Formula	Case	Functional	Remark	Result
pristine rhodium (111) substrate	surface Rh atom (bonded to 9 Rh, and to Cl of the adsorbate; 0.1 Å above the adsorbate-free surface's top heavy atom; one of 6 alike) beside reacted Cl2 (split into 2 × Cl (on Rh)), surface concentration Γ = 1.01 nm⁻²	r²SCAN on r²SCAN+rVV10 geometries	other products may be lower	atoms-in-molecules (AIM) charge on Rh in the ground state 0.06 e; net Bader charge of the core-ionized rhodium atom, core-hole charge included -0.06 e; initial-state Rh 3d5/2 CLS range over like atoms (max − min) 0.11 eV
one Rh adatom on freestanding intact graphene with the in-plane lattice expanded by 6% biaxially	at its adsorption site	r²SCAN+rVV10	-	Bader charge of Rh 0.39 e; Hirshfeld magnetic moment of Rh 0.86 Bohr magnetons; total spin moment M_tot 1 Bohr magnetons; nearest-neighbour Rh–C distance 2.26 Å